{"compound": "rhombohedral RbNa₂Ag₃Sb₂", "space_group": "R3̄m, no. 166", "method": "r2SCAN+rVV10", "density-of-states mass of conduction electrons [m₀]": 0.78, "effective DOS N_c (T = 300 K) [cm^-3]": 1.7e+19, "energy of the next conduction band above the lowest one [eV]": 0.40, "valence-band hole effective mass [m₀]": 0.41, "m_dh* [m₀]": 0.70, "N_v at room temperature [cm^-3]": 1.5e+19}
{"compound": "orthorhombic KBaAsO₄", "space_group": "Pnma, no. 62", "method": "r²SCAN", "density-of-states mass of conduction electrons [m₀]": 0.46, "effective DOS N_c (T = 300 K) [cm^-3]": 7.7e+18, "energy of the next conduction band above the lowest one [eV]": 1.13, "valence-band hole effective mass [m₀]": 7.2, "m_dh* [m₀]": 12, "N_v at room temperature [cm^-3]": 1.1e+21}
{"compound": "tetragonal Ti₂NiRuSb₂", "space_group": "I4̄2d, no. 122", "method": "r²SCAN", "density-of-states mass of conduction electrons [m₀]": 1.7, "effective DOS N_c (T = 300 K) [cm^-3]": 5.7e+19, "energy of the next conduction band above the lowest one [eV]": 0.00, "valence-band hole effective mass [m₀]": 0.99, "m_dh* [m₀]": 0.92, "N_v at room temperature [cm^-3]": 2.2e+19}
{"compound": "tetragonal CoGa₂Se₄", "space_group": "I4̄, no. 82", "method": "r²SCAN", "density-of-states mass of conduction electrons [m₀]": 4.4, "effective DOS N_c (T = 300 K) [cm^-3]": 2.3e+20, "E(next same-spin CB) − E(lowest CB) [eV]": 0.05, "valence-band hole effective mass [m₀]": 1.4, "m_dh* [m₀]": 1.8, "N_v at room temperature [cm^-3]": 6.3e+19}
{"compound": "TiCoBi", "space_group": "F-43m", "method": "r²SCAN", "density-of-states mass of conduction electrons [m₀]": 4.3, "effective DOS N_c (T = 300 K) [cm^-3]": 2.2e+20, "energy of the next conduction band above the lowest one [eV]": 0.35, "valence-band hole effective mass [m₀]": 1.0, "m_dh* [m₀]": 3.0, "N_v at room temperature [cm^-3]": 1.3e+20}
{"compound": "Rb2PbCd2Se4", "space_group": "C2/m", "method": "r2SCAN+rVV10", "density-of-states mass of conduction electrons [m₀]": 0.63, "effective DOS N_c (T = 300 K) [cm^-3]": 1.3e+19, "energy of the next conduction band above the lowest one [eV]": 0.54, "valence-band hole effective mass [m₀]": 1.0, "m_dh* [m₀]": 3.0, "N_v at room temperature [cm^-3]": 1.3e+20}
{"compound": "orthorhombic NaCuZrSe₂S", "space_group": "Cmcm, no. 63", "method": "r²SCAN", "density-of-states mass of conduction electrons [m₀]": 1.0, "effective DOS N_c (T = 300 K) [cm^-3]": 2.6e+19, "energy of the next conduction band above the lowest one [eV]": 0.01, "valence-band hole effective mass [m₀]": 0.53, "m_dh* [m₀]": 0.91, "N_v at room temperature [cm^-3]": 2.2e+19}
{"compound": "LaAgTa2O7", "space_group": "I-4m2", "method": "r²SCAN", "density-of-states mass of conduction electrons [m₀]": 1.4, "effective DOS N_c (T = 300 K) [cm^-3]": 4e+19, "energy of the next conduction band above the lowest one [eV]": 0.05, "valence-band hole effective mass [m₀]": 7.5, "m_dh* [m₀]": 13, "N_v at room temperature [cm^-3]": 1.2e+21}
{"compound": "monoclinic Na₃LiPu₂S₆", "space_group": "C2/m, no. 12", "method": "r²SCAN", "density-of-states mass of conduction electrons [m₀]": 11, "effective DOS N_c (T = 300 K) [cm^-3]": 8.8e+20, "E(next same-spin CB) − E(lowest CB) [eV]": 0.00, "spin splitting between the conduction band edges [eV]": 1.32, "valence-band hole effective mass [m₀]": 1.5, "m_dh* [m₀]": 1.5}
{"compound": "Mg3CoBr8", "space_group": "R-3m", "method": "r2SCAN+U+rVV10", "density-of-states mass of conduction electrons [m₀]": 17, "effective DOS N_c (T = 300 K) [cm^-3]": 1.7e+21, "E(next same-spin CB) − E(lowest CB) [eV]": 0.40, "valence-band hole effective mass [m₀]": 1.9, "m_dh* [m₀]": 2.7, "N_v at room temperature [cm^-3]": 1.1e+20}
{"compound": "tetragonal BaCuCmO₂(BO₃)", "space_group": "P4bm, no. 100", "method": "r²SCAN", "density-of-states mass of conduction electrons [m₀]": 1.9, "effective DOS N_c (T = 300 K) [cm^-3]": 6.4e+19, "E(next same-spin CB) − E(lowest CB) [eV]": 3.12, "valence-band hole effective mass [m₀]": 0.65, "m_dh* [m₀]": 2.4, "N_v at room temperature [cm^-3]": 9.5e+19}
{"compound": "monoclinic Rb₃Tl₃CrBr₈", "space_group": "C2/m, no. 12", "method": "r2SCAN+U+rVV10", "density-of-states mass of conduction electrons [m₀]": 3.8, "effective DOS N_c (T = 300 K) [cm^-3]": 1.8e+20, "E(next same-spin CB) − E(lowest CB) [eV]": 1.25, "spin splitting between the conduction band edges [eV]": 1.30, "valence-band hole effective mass [m₀]": 14, "m_dh* [m₀]": 5.3}